According to rev-vdW-DF2, the reaction HCHO* → CH2* + O* on Ru(10-15) (remark: this method missed its lab check) has a forward activation barrier from the adsorbed reactant of 0.74 eV and an apparent activation energy relative to the gas-phase reactant of -1.08 eV.